r2SCAN + Landauer transport predicts that the CsCl-type RuAl(110)–rock-salt TaN(111)–CsCl-type RuAl(110) trilayer with 7 atomic planes of N-terminated TaN (bottom-up layer order, 8:12:8 surface meshes in the common cell, largest strain 3%, in-plane misorientation of close-packed rows 7° between layers 1 and 2 and 7° between layers 2 and 3) (remark: this method missed its lab check on sharp joins of pure metals; an idealized interface; a form of nearly equal energy has another resistance; a layer is distorted or partly rebuilt; it has moments that may be an artifact) has a specific resistance (resistance × area) of 28.5 fΩ m², a R̄ of 97.5 % and a conductance per area from the Landauer formula of 0.03422 ×10¹⁵ S/m². r2SCAN + Landauer transport predicts that the [1-210]-tilt symmetric grain boundary on (30-31) in hcp-Ti (remark: this method missed its lab check) has a specific resistance (resistance × area) of 3.18 fΩ m², a R̄ of 65.5 % and a conductance per area from the Landauer formula of 0.2059 ×10¹⁵ S/m². PBEsol + Landauer transport predicts that the Σ19 (32-50) twin boundary in WC-type TaN (remark: the same calculation in r2SCAN missed its lab check on pure metals' clean boundaries; a lower structure may exist; sensitive to the cell, as the crystal has few channels) has a specific resistance (resistance × area) of 308 fΩ m², a R̄ of 93.3 % and a conductance per area from the Landauer formula of 0.003026 ×10¹⁵ S/m². PBEsol + Landauer transport predicts that the Mo-terminated A15 Mo3Si(001) / 7 F atoms per nm² / Mo2Si-terminated A15 Mo3Si(001) junction (bottom-up layer sequence, 0° between close-packed rows) (remark: the same calculation in r2SCAN missed its lab check on sharp joins of pure metals; an idealized interface; may not be converged; a lower structure may exist) has a specific resistance (resistance × area) of 2.01 fΩ m², a R̄ of 61.5 % and a conductance per area from the Landauer formula of 0.3061 ×10¹⁵ S/m². r2SCAN + Landauer transport gives the Σ33 (225)[1-10] symmetrical tilt boundary in cubic close-packed Cu (remark: this method missed its lab check; may include another fault beside the boundary; may depend on the cell's size) a specific resistance (resistance × area) of 0.0874 fΩ m² and a R̄ of 9.01 %.